Simulation summary

Task: estimate the ωB97X-D3(BJ) result for gaseous SeMe(CF3) (name: methyl(trifluoromethyl)selenium).
Answer: q_Hirshfeld(Se) 0.04 e, Hirshfeld charge of the methyl ligand 0.04 e and q_Hirshfeld(CF3) -0.08 e

Task: estimate the ωB97X-D3(BJ) result for gaseous SeBr2⁺ (doublet, cation of: selenium dibromide).
Answer: q_Hirshfeld(Se) 0.51 e, Hirshfeld charge on each Br atom 0.24 e, unpaired spin population on selenium from Hirshfeld analysis 0.62 and Hirshfeld spin population per Br atom 0.19

Q: What does ωB97X-D3(BJ) give for gaseous SeEt2 (name: diethylselenium)?
A: The q_Hirshfeld(Se) is -0.02 e and the Hirshfeld partial charge of each Et group is 0.01 e.

Q: What does ωB97X-D3(BJ) give for gaseous SeH(SiMe3)⁻ (doublet, in loosely held pieces, anion of: hydrido(trimethylsilyl)selenium) (remark: the ion is at best metastable)?
A: The q_Hirshfeld(Se) is -0.52 e and the unpaired spin population on selenium from Hirshfeld analysis is 0.34.

Q: What does ωB97X-D3(BJ) give for gaseous Se(NMe2)(OH) (name: (dimethylamido)(hydroxo)selenium)?
A: The q_Hirshfeld(Se) is 0.18 e, the Hirshfeld charge of the dimethylamido group is -0.05 e and the Hirshfeld charge on the OH ligand is -0.13 e.

Task: estimate the ωB97X-D3(BJ) result for gaseous SeCl(OEt) (name: chloro(ethoxo)selenium).
Answer: q_Hirshfeld(Se) 0.20 e, q_Hirshfeld(Cl) -0.12 e and Hirshfeld partial charge of the ethoxo group -0.08 e

Task: estimate the ωB97X-D3(BJ) result for gaseous SeS2⁺ (doublet, rearranged, cation of: selenium disulfide).
Answer: q_Hirshfeld(Se) 0.32 e, Hirshfeld charge on each S atom 0.34 e, unpaired spin population on selenium from Hirshfeld analysis -0.01 and Hirshfeld spin population per S atom 0.50

Q: What does ωB97X-D3(BJ) give for gaseous SeO2F2 (name: difluorodioxoselenium)?
A: The q_Hirshfeld(Se) is 0.79 e, the Hirshfeld charge on each O atom is -0.29 e and the Hirshfeld charge on each F atom is -0.10 e.

Q: What does ωB97X-D3(BJ) give for gaseous Se(NH2)2⁺ (doublet, cation of: diamidoselenium)?
A: The q_Hirshfeld(Se) is 0.58 e, the algebraically smallest sum of Hirshfeld atomic charges over one amido ligand is 0.14 e, the maximum Hirshfeld charge among the amido ligands is 0.28 e, the unpaired spin population on selenium from Hirshfeld analysis is 0.57, the minimum Hirshfeld fragment spin population ρs among the NH₂ ligands is 0.04 and the highest net Hirshfeld spin carried by any one amido (NH2) ligand is 0.39.

Task: estimate the ωB97X-D3(BJ) result for gaseous Se(vinyl)Cl⁻ (doublet, anion of: chloro(vinyl)selenium).
Answer: q_Hirshfeld(Se) -0.17 e, net Hirshfeld charge of the vinyl fragment -0.24 e, q_Hirshfeld(Cl) -0.58 e, unpaired spin population on selenium from Hirshfeld analysis 0.66, Hirshfeld α − β electron population of the CH=CH₂ ligand 0.05 and unpaired spin population on chlorine from Hirshfeld analysis 0.29

Q: What does ωB97X-D3(BJ) give for gaseous SeOCl2⁻ (doublet, anion of: dichlorooxoselenium)?
A: The q_Hirshfeld(Se) is 0.30 e, the q_Hirshfeld(O) is -0.34 e, the Hirshfeld charge on each Cl atom is -0.48 e, the unpaired spin population on selenium from Hirshfeld analysis is 0.56, the unpaired spin population on oxygen from Hirshfeld analysis is 0.38 and the Hirshfeld spin population per Cl atom is 0.03.

Task: estimate the ωB97X-D3(BJ) result for gaseous SeH(OtBu) (name: (tert-butoxo)hydridoselenium).
Answer: q_Hirshfeld(Se) 0.08 e, Hirshfeld atomic charge of the terminal H on the Se centre 0.03 e and total Hirshfeld charge of the OC(CH₃)₃ fragment -0.11 e